{"formula": "CaFCl", "sg": "#216", "xc": "DFT (LDA)", "remark": "without LO-TO splitting", "highest-frequency Γ mode without LO–TO splitting [cm⁻¹]": 280}
{"formula": "MgZn2Te3", "sg": "#156", "xc": "DFT (PBEsol)", "theoretical density [g/cm^3]": 5.011, "average nearest-neighbor distance [angstrom]": 2.653, "lattice parameter a [angstrom]": 4.362, "unit-cell parameter c [angstrom]": 21.63, "average distance from the Te site to its 4 nearest neighbors [angstrom]": 2.684}
{"formula": "wurtzite CdO", "sg": "P63mc", "xc": "DFT (PBEsol)", "lowest q = 0 optical phonon frequency ν_opt (minus sign if imaginary) [cm⁻¹]": 54.54}
{"formula": "GaAlSe3", "sg": "#8", "xc": "HSE06@PBE", "calculated minimum direct band gap [eV]": 1.655}